Relaxed structures from a DFT study of CH3NCH2 adsorbed on Al/Ru-terminated RuAl(110)

They can include metastable forms and reference structures, such as a clean host or a free molecule. Learned potentials proposed many of the starting structures, and made any amorphous part.

A slab (Al32C2H5NRu32), relaxed in rev-vdW-DF2 with the first 32 atoms held:
72
Lattice="10.3674 0 0 -3.4558 9.7744 0 0 0 22.5" pbc="T T F"
Ru 0.864 1.222 6
Al 3.456 1.222 6
Ru 6.048 1.222 6
Al 8.639 1.222 6
Al 0 3.665 6
Ru 2.592 3.665 6
Al 5.184 3.665 6
Ru 7.776 3.665 6
Ru -0.864 6.109 6
Al 1.728 6.109 6
Ru 4.32 6.109 6
Al 6.912 6.109 6
Al -1.728 8.553 6
Ru 0.864 8.553 6
Al 3.456 8.553 6
Ru 6.048 8.553 6
Al 0 0 8.116
Ru 2.592 0 8.116
Al 5.184 0 8.116
Ru 7.776 0 8.116
Ru -0.864 2.444 8.116
Al 1.728 2.444 8.116
Ru 4.32 2.444 8.116
Al 6.912 2.444 8.116
Al -1.728 4.887 8.116
Ru 0.864 4.887 8.116
Al 3.456 4.887 8.116
Ru 6.048 4.887 8.116
Ru -2.592 7.331 8.116
Al 0 7.331 8.116
Ru 2.592 7.331 8.116
Al 5.184 7.331 8.116
Ru 0.879 1.208 10.198
Ru 6.049 1.2 10.245
Al 8.652 1.247 10.19
Al 5.165 3.645 10.221
Al -0.007 3.662 10.214
Ru 2.588 3.676 10.208
Ru 7.77 3.682 10.195
Ru -0.856 6.107 10.218
Al 1.729 6.118 10.194
Ru 4.331 6.096 10.203
Al 6.916 6.119 10.22
Al -1.738 8.539 10.21
Al 3.446 8.528 10.208
Ru 0.86 8.573 10.239
Ru 6.034 8.557 10.207
Al 3.467 1.242 10.252
Al 0.04 0.007 12.344
Al 6.911 2.44 12.274
Ru 9.471 2.442 12.306
Al 1.647 2.521 12.28
Al 3.486 4.822 12.329
Ru 0.86 4.949 12.299
Ru 6.059 4.85 12.293
Ru 2.603 7.253 12.3
Al 5.194 7.279 12.344
Ru 7.766 7.325 12.308
Al -0.018 7.401 12.346
Ru 4.426 9.738 12.251
Ru 2.535 0.071 12.37
Al -1.726 4.893 12.357
Al 1.873 9.676 12.412
Ru 4.234 2.377 12.456
N 4.907 0.971 14.002
C 3.514 1.07 14.04
H -0.514 9.749 14.109
H 6.735 1.47 14.92
H 3.101 1.635 14.89
C 5.674 1.356 15.19
H 5.307 2.306 15.609
H 5.594 0.561 15.951

A slab (Al32C2H5NRu32), relaxed in rev-vdW-DF2 with the first 32 atoms held:
72
Lattice="10.3674 0 0 -3.4558 9.7744 0 0 0 22.5" pbc="T T F"
Ru 0.864 1.222 6
Al 3.456 1.222 6
Ru 6.048 1.222 6
Al 8.639 1.222 6
Al 0 3.665 6
Ru 2.592 3.665 6
Al 5.184 3.665 6
Ru 7.776 3.665 6
Ru -0.864 6.109 6
Al 1.728 6.109 6
Ru 4.32 6.109 6
Al 6.912 6.109 6
Al -1.728 8.553 6
Ru 0.864 8.553 6
Al 3.456 8.553 6
Ru 6.048 8.553 6
Al 0 0 8.116
Ru 2.592 0 8.116
Al 5.184 0 8.116
Ru 7.776 0 8.116
Ru -0.864 2.444 8.116
Al 1.728 2.444 8.116
Ru 4.32 2.444 8.116
Al 6.912 2.444 8.116
Al -1.728 4.887 8.116
Ru 0.864 4.887 8.116
Al 3.456 4.887 8.116
Ru 6.048 4.887 8.116
Ru -2.592 7.331 8.116
Al 0 7.331 8.116
Ru 2.592 7.331 8.116
Al 5.184 7.331 8.116
Ru 0.883 1.212 10.198
Al 3.466 1.236 10.21
Ru 6.053 1.215 10.218
Al 8.641 1.23 10.214
Al -0.019 3.645 10.19
Ru 2.583 3.677 10.207
Al 5.176 3.657 10.22
Ru 7.758 3.665 10.195
Ru -0.843 6.115 10.245
Al 1.748 6.127 10.208
Ru 4.336 6.102 10.203
Al 6.925 6.134 10.221
Ru 0.843 8.55 10.239
Al 3.448 8.548 10.195
Ru 6.036 8.552 10.208
Al -1.743 8.534 10.252
Al 10.268 0.05 12.279
Al 1.733 2.404 12.344
Ru -0.874 2.473 12.306
Ru 4.321 2.454 12.309
Ru 0.934 4.801 12.251
Al -1.724 4.888 12.274
Al 3.509 4.895 12.344
Ru 6.087 4.889 12.292
Ru 2.669 7.345 12.3
Al 5.255 7.324 12.329
Al 1.657 9.768 12.345
Ru 4.261 9.758 12.299
Ru 2.506 0.03 12.37
Al 6.907 2.44 12.358
Al 0.141 7.227 12.411
Ru -2.558 7.433 12.457
N -1.004 7.27 14.002
C -1.562 8.55 14.04
H -0.721 9.457 14.108
H -0.873 5.379 14.922
H -2.233 8.75 14.888
C -1.11 6.42 15.191
H -2.126 6.456 15.616
H -0.381 6.755 15.948

A slab (Al32C2H5NRu32), relaxed in rev-vdW-DF2 with the first 32 atoms held:
72
Lattice="10.3674 0 0 -3.4558 9.7744 0 0 0 22.5" pbc="T T F"
Ru 0.864 1.222 6
Al 3.456 1.222 6
Ru 6.048 1.222 6
Al 8.639 1.222 6
Al 0 3.665 6
Ru 2.592 3.665 6
Al 5.184 3.665 6
Ru 7.776 3.665 6
Ru -0.864 6.109 6
Al 1.728 6.109 6
Ru 4.32 6.109 6
Al 6.912 6.109 6
Al -1.728 8.553 6
Ru 0.864 8.553 6
Al 3.456 8.553 6
Ru 6.048 8.553 6
Al 0 0 8.116
Ru 2.592 0 8.116
Al 5.184 0 8.116
Ru 7.776 0 8.116
Ru -0.864 2.444 8.116
Al 1.728 2.444 8.116
Ru 4.32 2.444 8.116
Al 6.912 2.444 8.116
Al -1.728 4.887 8.116
Ru 0.864 4.887 8.116
Al 3.456 4.887 8.116
Ru 6.048 4.887 8.116
Ru -2.592 7.331 8.116
Al 0 7.331 8.116
Ru 2.592 7.331 8.116
Al 5.184 7.331 8.116
Ru 0.862 1.221 10.199
Al 3.463 1.232 10.193
Ru 6.056 1.226 10.194
Al 8.64 1.223 10.214
Al -0.009 3.662 10.212
Ru 2.583 3.669 10.196
Al 5.179 3.671 10.212
Ru 7.77 3.666 10.216
Ru -0.852 6.116 10.237
Al 1.736 6.121 10.226
Ru 4.317 6.122 10.223
Al 6.912 6.109 10.204
Al -1.741 8.545 10.209
Ru 0.847 8.539 10.25
Al 3.441 8.54 10.232
Ru 6.041 8.559 10.2
Al 5.195 0.019 12.27
Ru 7.791 0.002 12.29
Ru 2.563 0.052 12.27
Ru 4.321 2.425 12.296
Ru 9.487 2.433 12.299
Al 1.716 2.456 12.324
Ru 0.91 4.843 12.279
Al -1.706 4.888 12.335
Al 3.502 4.865 12.308
Ru 6.069 4.89 12.305
Al 5.175 7.328 12.339
Ru 7.745 7.322 12.298
Al 6.906 9.771 12.332
Al 6.901 2.435 12.354
Al -0.08 7.389 12.447
Ru 2.607 7.313 12.477
N 1.118 7.162 14.021
H 0.668 5.074 14.328
C 2.022 8.164 14.376
H 1.596 9.173 14.504
C 1.073 5.971 14.874
H 2.744 7.918 15.166
H 2.066 5.718 15.275
H 0.363 6.14 15.703

A slab (Al32C2H5NRu32), relaxed in rev-vdW-DF2 with the first 32 atoms held:
72
Lattice="10.3674 0 0 -3.4558 9.7744 0 0 0 22.5" pbc="T T F"
Ru 0.864 1.222 6
Al 3.456 1.222 6
Ru 6.048 1.222 6
Al 8.639 1.222 6
Al 0 3.665 6
Ru 2.592 3.665 6
Al 5.184 3.665 6
Ru 7.776 3.665 6
Ru -0.864 6.109 6
Al 1.728 6.109 6
Ru 4.32 6.109 6
Al 6.912 6.109 6
Al -1.728 8.553 6
Ru 0.864 8.553 6
Al 3.456 8.553 6
Ru 6.048 8.553 6
Al 0 0 8.116
Ru 2.592 0 8.116
Al 5.184 0 8.116
Ru 7.776 0 8.116
Ru -0.864 2.444 8.116
Al 1.728 2.444 8.116
Ru 4.32 2.444 8.116
Al 6.912 2.444 8.116
Al -1.728 4.887 8.116
Ru 0.864 4.887 8.116
Al 3.456 4.887 8.116
Ru 6.048 4.887 8.116
Ru -2.592 7.331 8.116
Al 0 7.331 8.116
Ru 2.592 7.331 8.116
Al 5.184 7.331 8.116
Ru 0.864 1.219 10.211
Al 3.455 1.22 10.214
Ru 6.039 1.224 10.206
Al 8.634 1.219 10.214
Al 0.007 3.665 10.201
Ru 2.595 3.66 10.212
Al 5.184 3.671 10.216
Ru 7.776 3.671 10.215
Ru -0.869 6.116 10.208
Al 1.729 6.106 10.215
Ru 4.326 6.1 10.217
Al -1.724 8.548 10.189
Ru 0.866 8.553 10.211
Al 3.457 8.556 10.204
Ru 6.064 8.551 10.216
Al 6.916 6.116 10.281
Al 5.152 0.011 12.335
Ru 7.749 0.005 12.3
Al 10.332 0.013 12.338
Al 1.752 2.411 12.342
Ru 4.321 2.443 12.305
Ru -0.848 2.46 12.29
Al 6.915 2.456 12.329
Al -1.718 4.897 12.282
Ru 0.859 4.859 12.299
Al 3.438 4.887 12.35
Al 0.015 7.302 12.341
Ru 2.585 7.345 12.298
Al 5.153 7.358 12.281
Ru -0.892 9.731 12.287
Ru 6.029 4.933 12.447
Ru -2.569 7.347 12.472
H 6.719 4.779 14.115
C 6.226 5.879 14.339
N 7.062 6.924 14.335
H 5.542 5.782 15.198
H 6.393 8.698 15.271
C 7.07 7.847 15.467
H -2.284 8.248 15.603
H 6.747 7.334 16.388

A slab (Al32C2H5NRu32), relaxed in rev-vdW-DF2 with the first 32 atoms held:
72
Lattice="10.3674 0 0 -3.4558 9.7744 0 0 0 22.5" pbc="T T F"
Ru 0.864 1.222 6
Al 3.456 1.222 6
Ru 6.048 1.222 6
Al 8.639 1.222 6
Al 0 3.665 6
Ru 2.592 3.665 6
Al 5.184 3.665 6
Ru 7.776 3.665 6
Ru -0.864 6.109 6
Al 1.728 6.109 6
Ru 4.32 6.109 6
Al 6.912 6.109 6
Al -1.728 8.553 6
Ru 0.864 8.553 6
Al 3.456 8.553 6
Ru 6.048 8.553 6
Al 0 0 8.116
Ru 2.592 0 8.116
Al 5.184 0 8.116
Ru 7.776 0 8.116
Ru -0.864 2.444 8.116
Al 1.728 2.444 8.116
Ru 4.32 2.444 8.116
Al 6.912 2.444 8.116
Al -1.728 4.887 8.116
Ru 0.864 4.887 8.116
Al 3.456 4.887 8.116
Ru 6.048 4.887 8.116
Ru -2.592 7.331 8.116
Al 0 7.331 8.116
Ru 2.592 7.331 8.116
Al 5.184 7.331 8.116
Ru 0.88 1.22 10.198
Al 3.456 1.224 10.203
Ru 6.046 1.215 10.219
Al 8.632 1.239 10.21
Al -0.012 3.656 10.204
Ru 2.585 3.666 10.213
Al 5.178 3.658 10.223
Ru 7.761 3.675 10.211
Ru -0.863 6.106 10.21
Al 1.745 6.114 10.204
Ru 4.335 6.103 10.212
Al 6.921 6.137 10.23
Al 3.447 8.544 10.208
Ru 0.854 8.566 10.204
Ru 6.036 8.552 10.201
Al -1.735 8.549 10.279
Al 10.274 0.061 12.214
Al 0.084 7.271 12.235
Al 1.715 2.396 12.344
Ru 4.288 2.391 12.305
Ru 9.482 2.483 12.305
Ru 0.911 4.837 12.277
Al -1.713 4.933 12.335
Al 3.507 4.862 12.345
Ru 6.082 4.893 12.306
Ru 2.629 7.321 12.303
Al 5.23 7.329 12.337
Ru 4.273 9.769 12.296
Al 6.884 2.447 12.355
Al 1.684 9.738 12.366
Ru -2.53 7.43 12.524
Ru -0.892 9.746 12.474
N -1.815 8.688 14.07
C -1.411 7.372 14.364
H -0.322 7.2 14.458
H 0.268 0.405 14.746
C -2.62 9.321 15.135
H -1.958 6.871 15.176
H 7.044 8.591 15.569
H -1.937 9.683 15.92
